First-principles data

Calculations on Ca₃Ni₃Pt₂O₁₂ (calcium nickel platinum oxide) [C2/m, No. 12] with r²SCAN (remark: the magnetic order is undecided) yield a maximum magnetic moment on an individual atom of 1.62 Bohr magnetons, a magnetic polarization J of 0.00 T and an E(lowest non-FM order) − E(FM) of -1 meV per magnetic atom.